Relaxed structures from a DFT study of Ta substituting for Ru at the coincidence interface of RuAl(110) with O-terminated α-quartz SiO2(0001)

They can include metastable forms and reference structures, such as a clean host or a free molecule. Learned potentials proposed many of the starting structures, and made any amorphous part.

A slab (Al66O72Ru65Si30Ta, net moment 3.5 μB), relaxed in r2SCAN with the first 38 atoms held:
234
Lattice="0 8.4365 0 -14.9137 0 0 0 0 36.77" pbc="T T F"
Si -7.204 1.386 15.148
Si -12.244 1.448 15.185
Si -4.684 5.603 15.159
Si -9.737 5.685 15.162
Si -14.626 5.866 15.25
Si -2.287 1.564 15.309
O -5.94 1.934 15.997
O -3.353 5.96 16.013
O -13.342 0.714 16.137
O -10.944 1.733 16.104
O -10.786 4.905 16.141
O -5.75 5.009 16.231
O -13.321 6.007 16.181
O -8.534 6.11 16.173
O -8.107 0.61 16.287
O -1.005 1.626 16.315
O -3.445 1.168 16.419
O -0.766 5.387 16.441
Al -2.356 5.418 17.439
Al -5.171 1.172 17.478
Al -14.395 1.254 17.497
Ru -10.044 3.383 17.598
Ru -6.549 3.363 17.613
Al -11.093 0.989 17.743
Al -8.234 5.227 17.739
Al -11.251 5.661 17.727
Ru -9.485 7.542 17.656
Ru -12.856 7.611 17.681
Ru -3.693 7.573 17.708
Al -8.305 1.555 17.815
Ru -0.801 3.388 17.809
Al -14.129 5.356 17.78
Ru -6.838 7.683 17.772
Al -2.236 1.227 17.909
Ru -3.743 3.349 17.896
Al -5.337 5.646 17.859
Ru -0.823 7.485 17.901
Ru -12.723 3.238 17.984
O -13.852 2.837 6.516
O -3.941 2.789 6.52
O -1.364 6.99 6.504
O -8.908 2.719 6.585
O -11.408 6.955 6.597
O -6.419 6.984 6.591
O -14.807 1.982 7.497
O -4.862 2.013 7.595
O -12.311 6.102 7.625
O -2.32 6.216 7.551
O -9.785 1.904 7.668
O -7.321 6.193 7.672
Si -13.894 3.188 8.094
Si -8.885 3.175 8.137
Si -3.903 3.239 8.072
Si -6.386 7.439 8.143
Si -1.37 7.437 8.057
Si -11.424 7.354 8.165
O -2.025 0.364 8.55
O -9.603 4.502 8.648
O -4.529 4.609 8.582
O -12.161 0.229 8.694
O -7.048 0.355 8.652
O -14.597 4.505 8.655
O -2.67 2.876 9.044
O -12.681 2.799 9.082
O -7.62 2.884 9.1
O -10.178 7.028 9.14
O -5.139 7.107 9.112
O -0.157 7.074 9.057
Si -2.125 1.497 9.686
Si -14.579 5.692 9.739
Si -4.608 5.716 9.746
Si -12.166 1.428 9.768
Si -7.103 1.506 9.776
Si -9.632 5.644 9.783
O -10.678 1.66 10.346
O -13.098 5.896 10.349
O -5.651 1.749 10.45
O -0.686 1.806 10.356
O -8.163 5.869 10.413
O -3.164 5.987 10.425
O -3.145 0.979 10.832
O -8.156 1.052 10.917
O -5.642 5.19 10.874
O -13.168 1.052 10.992
O -10.643 5.183 10.966
O -0.664 5.326 10.96
Si -4.582 1.188 11.531
Si -9.639 1.252 11.516
Si -7.1 5.386 11.537
Si -14.644 1.339 11.578
Si -12.116 5.461 11.561
Si -2.138 5.508 11.582
O -5.074 8.215 12.142
O -0.335 0.001 12.245
O -7.546 3.987 12.211
O -2.606 4.081 12.176
O -10.072 8.3 12.213
O -12.645 4.135 12.306
O -9.653 2.457 12.591
O -12.093 6.668 12.631
O -4.42 2.253 12.74
O -14.619 2.487 12.718
O -7.029 6.534 12.671
O -2.111 6.602 12.781
Si -8.616 3.459 13.312
Si -3.534 3.455 13.337
Si -6.039 7.633 13.307
Si -11.106 7.739 13.32
Si -13.642 3.555 13.438
Si -1.216 7.783 13.425
O -6.903 0.408 13.913
O -11.974 0.524 13.895
O -4.506 4.581 13.928
O -9.375 4.741 13.912
O -14.522 4.74 14.098
O -2.161 0.431 14.164
O -7.919 2.687 14.529
O -5.181 6.995 14.503
O -10.321 7.053 14.541
O -12.827 2.853 14.633
O -2.597 2.951 14.567
O -0.221 7.22 14.565
Ru -12.731 1.353 19.649
Ru -6.721 1.249 19.701
Ru -3.723 5.443 19.713
Ru -9.726 5.491 19.739
Ru -0.831 5.544 19.742
Ru -0.731 1.233 19.795
Ru -9.742 1.259 19.778
Ru -3.822 1.292 19.784
Al -8.246 3.376 19.759
Al -5.327 3.401 19.846
Ru -12.699 5.442 19.761
Ru -6.784 5.498 19.776
Al -11.221 7.583 19.752
Al -5.242 7.585 19.797
Al -14.318 3.424 19.927
Al -11.106 3.403 19.912
Al -2.227 3.352 19.894
Al -14.136 7.594 19.858
Al -8.261 7.599 19.856
Al -2.344 7.639 19.881
Al -8.218 1.249 21.877
Al -14.183 1.263 21.92
Al -11.242 1.279 21.897
Al -5.293 1.277 21.907
Al -2.276 1.257 21.899
Ru -12.713 3.381 21.923
Ru -9.697 3.366 21.94
Ru -6.781 3.383 21.894
Ru -3.777 3.369 21.915
Al -14.215 5.493 21.899
Al -11.208 5.477 21.905
Al -8.261 5.504 21.905
Al -5.248 5.474 21.869
Al -2.285 5.492 21.918
Ru -12.689 7.592 21.897
Ru -9.749 7.603 21.909
Ru -6.741 7.588 21.918
Ru -3.799 7.596 21.914
Ru -0.777 7.593 21.915
Ru -0.792 3.374 21.971
Ru -12.718 1.256 24.038
Ru -9.732 1.276 24.023
Ru -6.757 1.268 24.017
Ru -3.774 1.267 24.005
Ru -0.781 1.263 24.027
Al -14.167 3.373 24.042
Al -11.237 3.375 24.024
Al -8.218 3.378 24.039
Al -5.289 3.372 23.997
Al -2.291 3.375 24.035
Ru -12.723 5.492 24.031
Ru -9.735 5.473 24.037
Ru -6.743 5.483 24.004
Ru -3.783 5.484 24.009
Ru -0.778 5.487 24.027
Al -14.21 7.593 24.016
Al -11.218 7.592 24.027
Al -8.254 7.591 24.022
Al -5.26 7.597 24.041
Al -2.288 7.591 23.993
Al -8.226 1.236 26.083
Al -14.211 1.284 26.136
Al -11.243 1.268 26.094
Al -5.259 1.257 26.117
Al -2.288 1.272 26.109
Ru -3.822 3.375 26.088
Ru -0.757 3.376 26.116
Al -14.207 5.466 26.136
Al -11.253 5.482 26.094
Al -8.216 5.514 26.078
Al -5.263 5.493 26.121
Al -2.289 5.478 26.109
Ru -6.747 7.594 26.14
Ru -3.735 7.593 26.129
Ru -12.626 3.374 26.247
Ru -9.675 3.376 26.207
Ru -6.807 3.374 26.195
Ru -12.746 7.594 26.193
Ru -9.808 7.592 26.232
Ru -0.79 7.593 26.168
Al -2.317 3.374 27.997
Ru -9.733 1.211 28.146
Ru -9.731 5.538 28.141
Al -14.217 3.374 28.177
Al -5.262 3.375 28.169
Al -8.139 7.593 28.217
Al -5.228 7.593 28.159
Ru -12.706 1.269 28.272
Ru -6.755 1.283 28.256
Ru -3.752 1.272 28.309
Ru -12.707 5.48 28.273
Ru -6.755 5.467 28.258
Ru -3.752 5.476 28.31
Ta -14.279 7.593 28.284
Al -2.319 7.593 28.276
Ru -0.834 1.284 28.36
Ru -8.367 3.373 28.432
Ru -0.835 5.465 28.36
Ru -11.328 7.591 28.442
Ru -10.961 3.377 28.456
Al -5.268 1.293 30.144
Al -5.268 5.455 30.144
Al -8.311 1.43 30.184
Al -8.314 5.316 30.182
Al -11.17 1.185 30.292
Al -14.294 1.713 30.271
Al -2.348 1.981 30.266
Ru -12.54 3.374 30.349
Al -2.348 4.765 30.266
Al -14.296 5.033 30.271
Al -11.168 5.562 30.291
Ru -9.566 7.592 30.255

A slab (Al66O72Ru65Si30Ta, net moment 5.3 μB), relaxed in r2SCAN with the first 38 atoms held:
234
Lattice="0 8.4365 0 -14.9137 0 0 0 0 36.77" pbc="T T F"
Si -7.204 1.386 15.148
Si -12.244 1.448 15.185
Si -4.684 5.603 15.159
Si -9.737 5.685 15.162
Si -14.626 5.866 15.25
Si -2.287 1.564 15.309
O -5.94 1.934 15.997
O -3.353 5.96 16.013
O -13.342 0.714 16.137
O -10.944 1.733 16.104
O -10.786 4.905 16.141
O -5.75 5.009 16.231
O -13.321 6.007 16.181
O -8.534 6.11 16.173
O -8.107 0.61 16.287
O -1.005 1.626 16.315
O -3.445 1.168 16.419
O -0.766 5.387 16.441
Al -2.356 5.418 17.439
Al -5.171 1.172 17.478
Al -14.395 1.254 17.497
Ru -10.044 3.383 17.598
Ru -6.549 3.363 17.613
Al -11.093 0.989 17.743
Al -8.234 5.227 17.739
Al -11.251 5.661 17.727
Ru -9.485 7.542 17.656
Ru -12.856 7.611 17.681
Ru -3.693 7.573 17.708
Al -8.305 1.555 17.815
Ru -0.801 3.388 17.809
Al -14.129 5.356 17.78
Ru -6.838 7.683 17.772
Al -2.236 1.227 17.909
Ru -3.743 3.349 17.896
Al -5.337 5.646 17.859
Ru -0.823 7.485 17.901
Ru -12.723 3.238 17.984
O -13.852 2.837 6.516
O -3.941 2.789 6.52
O -1.363 6.99 6.504
O -8.907 2.72 6.585
O -11.407 6.955 6.597
O -6.419 6.984 6.591
O -14.808 1.982 7.497
O -4.862 2.013 7.595
O -12.311 6.102 7.625
O -2.32 6.217 7.551
O -9.785 1.904 7.668
O -7.321 6.193 7.672
Si -13.894 3.188 8.094
Si -8.885 3.176 8.137
Si -3.903 3.239 8.072
Si -6.386 7.439 8.143
Si -1.37 7.437 8.057
Si -11.424 7.354 8.165
O -2.025 0.365 8.55
O -9.602 4.502 8.648
O -4.529 4.609 8.582
O -12.161 0.229 8.694
O -7.048 0.356 8.652
O -14.597 4.505 8.654
O -2.67 2.876 9.044
O -12.681 2.799 9.082
O -7.62 2.884 9.1
O -10.178 7.028 9.14
O -5.139 7.107 9.112
O -0.157 7.074 9.057
Si -2.125 1.498 9.686
Si -14.579 5.692 9.739
Si -4.608 5.716 9.746
Si -12.165 1.428 9.769
Si -7.103 1.506 9.776
Si -9.632 5.644 9.783
O -10.678 1.66 10.346
O -13.098 5.896 10.349
O -5.651 1.749 10.45
O -0.685 1.807 10.356
O -8.163 5.87 10.413
O -3.164 5.988 10.425
O -3.145 0.979 10.832
O -8.156 1.052 10.917
O -5.642 5.19 10.874
O -13.167 1.052 10.992
O -10.643 5.183 10.965
O -0.664 5.326 10.96
Si -4.582 1.188 11.531
Si -9.639 1.252 11.516
Si -7.1 5.386 11.537
Si -14.644 1.339 11.578
Si -12.115 5.461 11.561
Si -2.138 5.508 11.582
O -5.074 8.215 12.142
O -0.335 0.001 12.245
O -7.547 3.987 12.211
O -2.606 4.081 12.176
O -10.072 8.3 12.213
O -12.645 4.135 12.306
O -9.653 2.457 12.592
O -12.093 6.668 12.631
O -4.42 2.253 12.74
O -14.618 2.487 12.718
O -7.029 6.534 12.671
O -2.111 6.602 12.781
Si -8.616 3.459 13.312
Si -3.534 3.455 13.337
Si -6.039 7.633 13.307
Si -11.106 7.739 13.32
Si -13.642 3.555 13.438
Si -1.216 7.783 13.425
O -6.903 0.408 13.913
O -11.974 0.524 13.895
O -4.506 4.581 13.928
O -9.375 4.741 13.912
O -14.522 4.741 14.098
O -2.161 0.431 14.164
O -7.919 2.688 14.529
O -5.181 6.995 14.503
O -10.321 7.053 14.541
O -12.828 2.853 14.633
O -2.597 2.951 14.567
O -0.221 7.22 14.565
Ru -6.72 1.247 19.702
Ru -12.73 1.351 19.65
Ru -3.726 5.443 19.713
Ru -9.725 5.491 19.738
Ru -0.83 5.542 19.741
Ru -0.731 1.231 19.794
Ru -9.741 1.258 19.777
Ru -3.825 1.29 19.784
Al -8.245 3.375 19.763
Al -5.33 3.401 19.847
Ru -12.698 5.441 19.761
Ru -6.784 5.498 19.777
Al -11.22 7.583 19.752
Al -5.242 7.583 19.805
Al -14.317 3.422 19.928
Al -11.104 3.401 19.911
Al -2.228 3.35 19.887
Al -14.136 7.592 19.855
Al -8.26 7.598 19.857
Al -2.347 7.637 19.88
Al -14.179 1.265 21.917
Al -11.239 1.275 21.896
Al -8.215 1.252 21.879
Al -5.297 1.272 21.914
Al -2.283 1.255 21.892
Ru -12.71 3.379 21.925
Ru -9.702 3.364 21.944
Ru -6.78 3.381 21.898
Ru -3.772 3.368 21.907
Al -14.212 5.489 21.896
Al -11.204 5.477 21.904
Al -8.258 5.497 21.907
Al -5.253 5.475 21.875
Al -2.291 5.491 21.912
Ru -12.69 7.59 21.896
Ru -9.746 7.601 21.908
Ru -6.747 7.586 21.924
Ru -3.792 7.594 21.922
Ru -0.778 7.592 21.911
Ru -0.797 3.373 21.966
Ru -12.711 1.246 24.036
Ru -9.726 1.268 24.024
Ru -6.764 1.264 24.035
Ru -3.774 1.26 24.006
Ru -0.788 1.259 24.007
Al -14.173 3.372 24.027
Al -11.237 3.373 24.026
Al -8.222 3.377 24.036
Al -5.274 3.37 23.972
Al -2.296 3.374 24.031
Ru -12.716 5.497 24.029
Ru -9.729 5.477 24.038
Ru -6.75 5.484 24.022
Ru -3.783 5.488 24.01
Ru -0.785 5.487 24.008
Al -14.216 7.591 24.02
Al -11.216 7.59 24.027
Al -8.263 7.589 24.039
Al -5.266 7.595 24.045
Al -2.271 7.589 24.018
Al -8.254 1.236 26.123
Al -5.244 1.241 26.128
Al -14.237 1.283 26.094
Al -11.204 1.261 26.093
Al -2.272 1.258 26.096
Ru -3.823 3.374 26.086
Ru -0.761 3.375 26.106
Al -14.232 5.463 26.094
Al -11.214 5.485 26.093
Al -8.244 5.509 26.118
Al -5.248 5.506 26.13
Al -2.273 5.489 26.096
Ru -3.733 7.591 26.131
Ru -12.648 3.372 26.245
Ru -9.711 3.375 26.188
Ru -6.753 3.372 26.164
Ru -12.787 7.593 26.216
Ru -9.831 7.589 26.244
Ru -6.76 7.592 26.151
Ru -0.743 7.591 26.196
Al -2.303 3.373 27.985
Ru -12.719 1.314 28.151
Al -14.332 3.372 28.242
Al -5.194 3.373 28.197
Ru -12.722 5.432 28.152
Al -8.252 7.592 28.181
Al -5.205 7.593 28.157
Ru -9.747 1.258 28.273
Ru -6.737 1.25 28.32
Ru -3.721 1.263 28.316
Ru -0.815 1.256 28.28
Ta -8.205 3.374 28.268
Ru -9.747 5.488 28.271
Ru -6.737 5.496 28.32
Ru -3.723 5.482 28.315
Ru -0.814 5.489 28.282
Al -2.241 7.59 28.253
Ru -11.132 3.375 28.438
Ru -14.12 7.591 28.446
Ru -11.502 7.59 28.462
Al -14.157 1.157 30.173
Al -5.201 1.241 30.166
Al -2.227 1.979 30.232
Al -2.23 4.766 30.231
Al -5.201 5.506 30.167
Al -14.158 5.586 30.174
Al -8.152 0.815 30.284
Al -11.274 1.335 30.299
Ru -12.852 3.372 30.269
Al -11.274 5.411 30.299
Al -8.152 5.931 30.284
Ru -9.898 7.591 30.344

A slab (Al66O72Ru65Si30Ta, net moment 1.1 μB), relaxed in r2SCAN with the first 38 atoms held:
234
Lattice="0 8.4365 0 -14.9137 0 0 0 0 36.77" pbc="T T F"
Si -7.204 1.386 15.148
Si -12.244 1.448 15.185
Si -4.684 5.603 15.159
Si -9.737 5.685 15.162
Si -14.626 5.866 15.25
Si -2.287 1.564 15.309
O -5.94 1.934 15.997
O -3.353 5.96 16.013
O -13.342 0.714 16.137
O -10.944 1.733 16.104
O -10.786 4.905 16.141
O -5.75 5.009 16.231
O -13.321 6.007 16.181
O -8.534 6.11 16.173
O -8.107 0.61 16.287
O -1.005 1.626 16.315
O -3.445 1.168 16.419
O -0.766 5.387 16.441
Al -2.356 5.418 17.439
Al -5.171 1.172 17.478
Al -14.395 1.254 17.497
Ru -10.044 3.383 17.598
Ru -6.549 3.363 17.613
Al -11.093 0.989 17.743
Al -8.234 5.227 17.739
Al -11.251 5.661 17.727
Ru -9.485 7.542 17.656
Ru -12.856 7.611 17.681
Ru -3.693 7.573 17.708
Al -8.305 1.555 17.815
Ru -0.801 3.388 17.809
Al -14.129 5.356 17.78
Ru -6.838 7.683 17.772
Al -2.236 1.227 17.909
Ru -3.743 3.349 17.896
Al -5.337 5.646 17.859
Ru -0.823 7.485 17.901
Ru -12.723 3.238 17.984
O -13.852 2.837 6.517
O -3.941 2.789 6.521
O -1.363 6.99 6.504
O -8.907 2.72 6.586
O -11.407 6.956 6.597
O -6.419 6.984 6.591
O -14.808 1.983 7.497
O -4.862 2.013 7.596
O -12.311 6.102 7.625
O -2.321 6.218 7.551
O -9.785 1.904 7.668
O -7.321 6.194 7.673
Si -13.894 3.189 8.094
Si -8.885 3.176 8.137
Si -3.904 3.239 8.073
Si -6.386 7.439 8.142
Si -1.37 7.437 8.057
Si -11.425 7.354 8.165
O -2.024 0.366 8.55
O -9.603 4.503 8.648
O -4.53 4.609 8.582
O -12.162 0.229 8.694
O -7.047 0.356 8.651
O -14.596 4.505 8.655
O -2.671 2.876 9.045
O -12.681 2.799 9.082
O -7.62 2.884 9.101
O -10.179 7.028 9.141
O -5.139 7.108 9.112
O -0.158 7.074 9.058
Si -2.125 1.498 9.686
Si -14.579 5.692 9.74
Si -4.608 5.717 9.746
Si -12.165 1.428 9.769
Si -7.102 1.506 9.776
Si -9.632 5.644 9.784
O -10.678 1.659 10.346
O -13.098 5.897 10.349
O -0.686 1.807 10.356
O -8.163 5.87 10.413
O -3.164 5.987 10.425
O -5.651 1.749 10.45
O -3.145 0.978 10.831
O -8.156 1.051 10.917
O -5.642 5.191 10.875
O -13.167 1.053 10.992
O -10.643 5.183 10.966
O -0.664 5.326 10.961
Si -4.581 1.187 11.531
Si -9.639 1.252 11.516
Si -7.1 5.387 11.538
Si -14.644 1.339 11.579
Si -12.116 5.461 11.561
Si -2.138 5.508 11.582
O -5.074 8.215 12.143
O -0.334 0.001 12.245
O -7.546 3.987 12.211
O -2.606 4.081 12.176
O -10.072 8.3 12.213
O -12.646 4.135 12.306
O -9.653 2.457 12.591
O -12.093 6.668 12.632
O -4.419 2.253 12.74
O -14.619 2.487 12.719
O -7.03 6.534 12.672
O -2.111 6.602 12.781
Si -8.616 3.459 13.312
Si -3.534 3.455 13.337
Si -6.039 7.633 13.307
Si -11.106 7.739 13.32
Si -13.642 3.555 13.438
Si -1.216 7.783 13.425
O -6.903 0.408 13.913
O -11.974 0.524 13.895
O -4.506 4.581 13.928
O -9.375 4.741 13.912
O -14.522 4.74 14.098
O -2.161 0.431 14.164
O -7.92 2.687 14.529
O -5.181 6.995 14.503
O -10.321 7.053 14.541
O -12.827 2.853 14.633
O -2.597 2.951 14.567
O -0.221 7.22 14.565
Ru -12.731 1.353 19.649
Ru -6.721 1.249 19.701
Ru -3.723 5.443 19.713
Ru -9.726 5.492 19.739
Ru -0.83 5.544 19.742
Ru -0.731 1.233 19.795
Ru -9.742 1.26 19.778
Ru -3.822 1.293 19.784
Al -8.246 3.376 19.759
Al -5.328 3.401 19.846
Ru -12.699 5.443 19.761
Ru -6.784 5.498 19.776
Al -11.221 7.583 19.752
Al -5.242 7.585 19.796
Al -14.318 3.424 19.927
Al -11.106 3.403 19.912
Al -2.227 3.352 19.895
Al -14.136 7.594 19.857
Al -8.261 7.599 19.856
Al -2.344 7.639 19.881
Al -8.218 1.249 21.877
Al -14.183 1.263 21.92
Al -11.242 1.279 21.897
Al -5.293 1.277 21.907
Al -2.276 1.257 21.899
Ru -12.713 3.381 21.923
Ru -9.697 3.366 21.94
Ru -6.781 3.383 21.894
Ru -3.777 3.369 21.915
Al -14.215 5.493 21.899
Al -11.208 5.477 21.905
Al -8.262 5.504 21.905
Al -5.248 5.475 21.869
Al -2.285 5.492 21.918
Ru -12.688 7.592 21.897
Ru -9.749 7.603 21.909
Ru -6.741 7.588 21.918
Ru -3.799 7.596 21.914
Ru -0.777 7.593 21.915
Ru -0.792 3.374 21.971
Ru -12.718 1.256 24.038
Ru -9.732 1.276 24.024
Ru -6.757 1.268 24.017
Ru -3.774 1.267 24.005
Ru -0.781 1.263 24.027
Al -14.167 3.374 24.041
Al -11.237 3.375 24.024
Al -8.217 3.378 24.039
Al -5.289 3.372 23.997
Al -2.291 3.376 24.035
Ru -12.723 5.492 24.031
Ru -9.735 5.473 24.037
Ru -6.743 5.483 24.004
Ru -3.783 5.485 24.009
Ru -0.778 5.487 24.027
Al -14.21 7.593 24.016
Al -11.218 7.592 24.027
Al -8.255 7.591 24.022
Al -5.26 7.597 24.041
Al -2.288 7.591 23.993
Al -8.226 1.236 26.083
Al -14.211 1.284 26.137
Al -11.244 1.268 26.094
Al -5.259 1.257 26.117
Al -2.288 1.272 26.109
Ru -3.822 3.376 26.088
Ru -0.757 3.376 26.116
Al -14.207 5.466 26.137
Al -11.253 5.483 26.094
Al -8.216 5.514 26.079
Al -5.263 5.493 26.121
Al -2.289 5.478 26.109
Ru -6.747 7.594 26.14
Ru -3.735 7.593 26.129
Ru -12.625 3.375 26.247
Ru -9.674 3.377 26.206
Ru -6.807 3.374 26.195
Ru -12.746 7.595 26.193
Ru -9.807 7.592 26.232
Ru -0.79 7.593 26.167
Al -2.318 3.374 27.997
Ru -9.734 1.211 28.147
Ru -9.732 5.538 28.142
Al -14.217 3.374 28.176
Al -5.262 3.375 28.169
Al -8.138 7.594 28.216
Al -5.228 7.594 28.159
Ru -12.706 1.268 28.272
Ru -6.755 1.284 28.256
Ru -3.752 1.272 28.31
Ru -12.708 5.48 28.273
Ru -6.755 5.467 28.258
Ru -3.752 5.477 28.31
Ta -14.28 7.593 28.283
Al -2.32 7.593 28.276
Ru -0.835 1.285 28.36
Ru -8.368 3.373 28.432
Ru -0.835 5.465 28.36
Ru -11.328 7.591 28.44
Ru -10.961 3.377 28.455
Al -5.269 1.293 30.144
Al -5.268 5.453 30.144
Al -8.31 1.429 30.184
Al -8.313 5.318 30.182
Al -11.171 1.183 30.294
Al -14.295 1.716 30.271
Al -2.349 1.981 30.266
Ru -12.537 3.374 30.348
Al -2.348 4.765 30.266
Al -14.296 5.031 30.271
Al -11.168 5.564 30.293
Ru -9.567 7.592 30.254
